Calculated properties

* a-SiCN:H with 39 at.% H (modeled as Si<sub>36</sub>N<sub>22</sub>C<sub>28</sub>H<sub>54</sub>), reaction Si-CH3 + H2S → Si-SH + CH4 of one molecule with one Si-CH3 bond, at one 1.87 Å bond picked for a low product, with the attacked Si bonded to 2 N and 2 C, and the leaving C to 3 H and 1 Si at angles of 109°, 110° and 114° to the bond: transition-state theory on r2SCAN+rVV10 (remark: not checked against measurements; the glass is a bond-switching model; other bonds change too; no tunnelling or back reaction) log10 of the prefactor in s⁻¹ (including the zero-point term, 900 °C) 13.5
* porous organosilicate glass (SiCOH) with two methyl groups to three Si (modelled as Si27C18O45H54), reaction Si-O + HF → Si-F + H-O of one molecule with one Si-O bond, at one 1.64 Å bond picked for a low transition state, with the attacked Si bonded to 3 O and 1 C, and the leaving O to 2 Si at an angle of 128° to the bond: transition-state theory on r2SCAN+rVV10 (remark: not checked against measurements; the glass is a bond-switching model; no tunnelling or back reaction) log10 of the prefactor in s⁻¹ (including the zero-point term, 25 °C) 13.3, log10 of the rate constant in s⁻¹ (once the molecule is beside the bond, 400 °C) 5.2, log10 of the rate per bond in s⁻¹ (in equilibrium with the gas at 1 bar, 400 °C) 0.7, log10 of the prefactor in s⁻¹ (including the zero-point term, 400 °C) 12.7, log10 of the rate constant in s⁻¹ (once the molecule is beside the bond, 900 °C) 8.2, log10 of the rate per bond in s⁻¹ (in equilibrium with the gas at 1 bar, 900 °C) 2.8
* hydrogenated amorphous SiC with 42 atomic percent hydrogen (simulated as Si<sub>40</sub>C<sub>44</sub>H<sub>60</sub>), reaction Si-C + H2 → Si-H + H-C of one molecule with one Si-C bond, at one 2.1 Å bond picked for a low product, with the attacked Si bonded to 4 C, and the leaving C to 4 Si at angles of 98°, 109° and 128° to the bond: transition-state theory on r2SCAN+rVV10 (remark: not checked against measurements; the glass is a bond-switching model; other bonds change too; no tunnelling or back reaction) log10 of the prefactor in s⁻¹ (including the zero-point term, 900 °C) 12.1